Relaxed structures from a DFT study of a free-standing 1.13 nm thick (11-20) film of MoP (P-6m2); 7 atomic layers, with 5.6 N atoms/nm² adsorbed in an ordered layer on the top face

They can include metastable forms, forms that only their symmetry keeps from distorting, and reference structures, such as a clean host or a free molecule. Many lattices were held, and may come from another functional.

A film (7 Mo, 1 N and 7 P atoms), relaxed in PBEsol:
15
Lattice="3.1801 0 0 0 5.6048 0 0 0 24.7" pbc="T T F"
P 1.588 1.929 7.452
Mo 3.178 0.145 7.802
P 1.588 4.629 9.143
Mo 3.178 2.766 9.169
Mo 3.178 5.593 10.745
P 1.588 1.85 10.753
P 1.588 4.658 12.341
Mo 3.178 2.796 12.352
Mo 3.177 0.026 13.906
P 1.587 1.873 13.965
Mo 3.177 2.863 15.52
P 1.587 4.714 15.561
Mo 3.176 0.167 17.14
P 1.587 2.096 17.271
N 3.174 5.077 18.644

A film (7 Mo, 1 N and 7 P atoms), relaxed in PBEsol:
15
Lattice="3.1801 0 0 0 5.6048 0 0 0 24.7" pbc="T T F"
P 1.512 1.921 7.405
Mo 3.101 0.127 7.78
Mo 3.103 2.734 9.136
P 1.512 4.599 9.107
P 1.514 1.814 10.717
Mo 3.102 5.562 10.716
Mo 3.102 2.746 12.325
P 1.515 4.615 12.306
P 1.514 1.804 13.92
Mo 3.101 5.56 13.891
Mo 3.121 2.77 15.511
P 1.516 4.636 15.501
P 1.478 2.077 17.23
Mo 0.316 5.528 17.347
N 1.722 4.966 18.24

A film (7 Mo, 1 N and 7 P atoms), relaxed in PBEsol:
15
Lattice="3.1801 0 0 0 5.6048 0 0 0 24.7" pbc="T T F"
P 1.609 1.939 7.402
Mo 0.019 0.143 7.783
P 1.609 4.596 9.096
Mo 0.021 2.732 9.153
P 1.608 1.806 10.728
Mo 0.017 5.558 10.706
Mo 0.016 2.738 12.335
P 1.607 4.607 12.294
Mo 3.175 5.562 13.883
P 1.623 1.809 13.959
P 1.553 4.623 15.438
Mo 0.072 2.729 15.563
Mo 3.073 5.29 17.018
P 1.841 1.956 17.375
N 2.785 3.503 17.635

A film (7 Mo, 1 N and 7 P atoms), relaxed in PBEsol:
15
Lattice="3.1801 0 0 0 5.6048 0 0 0 24.7" pbc="T T F"
P 1.588 1.971 7.48
Mo 3.178 0.176 7.845
Mo 3.178 2.784 9.212
P 1.588 4.644 9.164
P 1.588 1.858 10.789
Mo 3.178 5.601 10.772
Mo 3.178 2.808 12.395
P 1.588 4.676 12.375
Mo 3.178 0 13.975
P 1.588 1.856 13.981
Mo 3.178 2.741 15.609
P 1.588 4.64 15.593
Mo 3.178 0.485 16.917
P 1.588 2.458 17.629
N 1.588 0.748 18.063

A film (7 Mo, 1 N and 7 P atoms), relaxed in r2SCAN:
15
Lattice="3.1801 0 0 0 5.6048 0 0 0 24.7" pbc="T T F"
P 1.588 1.962 7.426
Mo 3.178 0.152 7.757
P 1.588 4.657 9.112
Mo 3.178 2.784 9.168
Mo 3.178 5.602 10.74
P 1.588 1.864 10.763
Mo 3.178 2.81 12.389
P 1.588 4.683 12.367
Mo 3.178 0 13.992
P 1.588 1.864 13.996
P 1.588 4.643 15.625
Mo 3.178 2.734 15.657
Mo 3.178 0.481 16.973
P 1.588 2.449 17.699
N 1.588 0.758 18.136

A film (7 Mo, 1 N and 7 P atoms, net moment 2.1 μB), relaxed in r2SCAN:
15
Lattice="3.1801 0 0 0 5.6048 0 0 0 24.7" pbc="T T F"
P 1.588 1.976 7.395
Mo 3.178 0.166 7.753
P 1.588 4.639 9.135
Mo 3.178 2.796 9.152
Mo 3.178 5.593 10.746
P 1.588 1.861 10.759
Mo 3.178 2.809 12.388
P 1.588 4.68 12.374
Mo 3.178 0 13.998
P 1.588 1.864 13.996
P 1.588 4.642 15.63
Mo 3.178 2.732 15.66
Mo 3.178 0.477 16.978
P 1.588 2.45 17.698
N 1.588 0.759 18.137
